Calculated properties

bare α-quartz SiO2(0001), closed by siloxane bridges, band of the antisymmetric C-H stretch of CH3 bonded to N (the higher in wavenumber of 2 such; one mode per cell) at the reacting site after the step SiMe3(NMe2) → SiMe3* + NMe2*, 1.4 nm² cell | r2SCAN+rVV10 (remark: the product may have lower forms) | avg. bond length (stretching bonds) 1.088 Å | k_∥ (Cartesian, interatomic, along the bond) 30.7 eV/Å²